Heusler MnCo2Si [Fm-3m], As substituting for Mn, 1 in 8
functional: AM05
density of states N(E) averaged over approximately EF ± 0.4 eV: 0.439 states/eV per atom
spin polarization around the Fermi energy: 27.21 %
total spin moment per cell: 38.08 μ_B
maximum atom-resolved spin moment: 3.027 μ_B

Pd9Ni2Te [P4/mmm], Mn substituting for Pd (site 2 of 4), 1 in 18
functional: r2SCAN meta-GGA
remark: doubtful: the cells may be in different spin or electronic states, so their differences needn't come from the stated change
density of states N(E) averaged over approximately EF ± 0.4 eV: 0.838 states/eV per atom
spin polarization around the Fermi energy: -32.17 %
total spin moment per cell: 11.99 μ_B
maximum atom-resolved spin moment: 4.203 μ_B

In5AsSb4 [C2/m]
functional: r2SCAN meta-GGA
density of states N(E) averaged over approximately EF ± 0.4 eV: 0.518 states/eV per atom

Hf₃VS₂Se₆ [No. 8]
functional: r2SCAN+D3(BJ)-ATM
density of states N(E) averaged over approximately EF ± 0.4 eV: 0.273 states/eV per atom
spin polarization around the Fermi energy: 61.47 %
maximum atom-resolved spin moment: 1.297 μ_B

Ca2LaAl9 [C2/m], neutral Ca vacancy, 36-atom cell
functional: optB88-vdW
density of states N(E) averaged over approximately EF ± 0.4 eV: 0.453 states/eV per atom

Ba₂PdAu₆Si [No. 166], neutral interstitial Ba, 30-atom cell
functional: r2SCAN-L
density of states N(E) averaged over approximately EF ± 0.4 eV: 0.398 states/eV per atom

ordered Zr₀.₅Ti₀.₅F₃ [No. 166]
functional: r2SCAN meta-GGA
remark: doubtful: the cell isn't fully relaxed
density of states N(E) averaged over approximately EF ± 0.4 eV: 0.329 states/eV per atom
maximum atom-resolved spin moment: 1.392 μ_B

B2 CoGa, Al atom occupying a Co lattice site, 1 in 16
functional: DFT (PBEsol)
density of states N(E) averaged over approximately EF ± 0.4 eV: 0.566 states/eV per atom
spin polarization around the Fermi energy: 10.51 %
total spin moment per cell: 3.649 μ_B
maximum atom-resolved spin moment: 0.370 μ_B

Ca2ScAg3 [P4/mmm]
functional: r2SCAN meta-GGA
density of states N(E) averaged over approximately EF ± 0.4 eV: 0.694 states/eV per atom

ordered NbMo₀.₅W₂.₅ [No. 71]
functional: HSE06 hybrid DFT
density of states N(E) averaged over approximately EF ± 0.4 eV: 0.333 states/eV per atom
mixing enthalpy with respect to Immm NbMo₃ and Immm NbW₃: 11.05 meV atom⁻¹

ordered SrMg₀.₂₅Zn₀.₇₅ [No. 25], neutral Zn vacancy (7-fold site), 32-atom cell
functional: optPBE-vdW
density of states N(E) averaged over approximately EF ± 0.4 eV: 0.933 states/eV per atom

La6Rh2CoPt [R3]
functional: DFT-LDA
density of states N(E) averaged over approximately EF ± 0.4 eV: 0.760 states/eV per atom

Ti₂PdN [No. 166], neutral Pd vacancy, 28-atom cell
functional: r2SCAN meta-GGA
remark: doubtful: the average over energy may be far from the value at the Fermi level itself, and can even change the other way
density of states N(E) averaged over approximately EF ± 0.4 eV: 0.659 states/eV per atom

TaRhCu₂ [No. 119]
functional: BLYP
density of states N(E) averaged over approximately EF ± 0.4 eV: 0.590 states/eV per atom

Hf₂TiCrN₄ [No. 119]
functional: DFT (PBEsol)
density of states N(E) averaged over approximately EF ± 0.4 eV: 0.444 states/eV per atom
spin polarization around the Fermi energy: 16.16 %
maximum atom-resolved spin moment: 2.292 μ_B

Ca4Ag2InGa [R-3m], Zn substituting for Ga, 1 in 4
functional: optB88-vdW
density of states N(E) averaged over approximately EF ± 0.4 eV: 0.650 states/eV per atom

ZrTiVN₃ [No. 156]
functional: rSCAN
remark: doubtful: the cell's symmetry or starting geometry may have kept it from a lower structure
density of states N(E) averaged over approximately EF ± 0.4 eV: 0.553 states/eV per atom

Ti₄O₅ [No. 87], Br atom occupying an O lattice site (4-fold site), 1 in 20
functional: r2SCAN meta-GGA
density of states N(E) averaged over approximately EF ± 0.4 eV: 0.394 states/eV per atom

Ru₃CoAl₄ [No. 123], Cu atom occupying a Co lattice site, 1 in 4
functional: r2SCAN meta-GGA
density of states N(E) averaged over approximately EF ± 0.4 eV: 0.626 states/eV per atom

Cr₃Se₄ [No. 2]
functional: r2SCAN meta-GGA
density of states N(E) averaged over approximately EF ± 0.4 eV: 0.365 states/eV per atom
maximum atom-resolved spin moment: 3.039 μ_B
measured: Cr3Se4 (C2/m): ordered moment 4 μB (for Cr, 4.2 K, Cr I site)

Co2AgCu2Al5 [Cm]
functional: TM
remark: doubtful: the average over energy may be far from the value at the Fermi level itself, and can even change the other way
density of states N(E) averaged over approximately EF ± 0.4 eV: 0.401 states/eV per atom

Ni₂ZrGe₂ [No. 129], Si atom occupying a Ge lattice site (5-fold site), 1 in 16
functional: r2SCAN+SOC
density of states N(E) averaged over approximately EF ± 0.4 eV: 0.498 states/eV per atom

Sr₃Nb₄O₁₂ [No. 204], W atom occupying a Nb lattice site, 1 in 8
functional: r2SCAN+SOC
density of states N(E) averaged over approximately EF ± 0.4 eV: 0.199 states/eV per atom

Zr₃MoRu₂Si₃ [No. 8], neutral Si on the Ru site, 27-atom cell
functional: r2SCAN meta-GGA
density of states N(E) averaged over approximately EF ± 0.4 eV: 0.369 states/eV per atom